First-principles data

compound  space group  case  method  remark  log10 of the solubility in P atoms per host atom (800 °C)
Ru  #194  P at a vacancy trap site, vacancies in equilibrium, under 1 bar of P2, if no compound forms  RPBE on rescaled r2SCAN geometries  not checked against measurements  -2.0
Cu  Fm-3m  P trapped at a vacancy, vacancies in equilibrium, under 1 bar of P2, if no compound forms  RPBE on rescaled r2SCAN geometries  not checked against measurements  -2.1